r2SCAN+U predicts that CdInSnMoO6 (R3) has a cell volume per atom of 12.5 Å³/atom.
r2SCAN+rVV10 gives Y2NiSnSe6 (C2/m) a cell volume per atom of 22.5 Å³/atom.
r2SCAN+rVV10 predicts that CuGa2RhS5 (Cm) has a cell volume per atom of 19.0 Å³/atom.
r2SCAN gives Cs5Ge2TeS6 (P21/c) a cell volume per atom of 37.3 Å³/atom.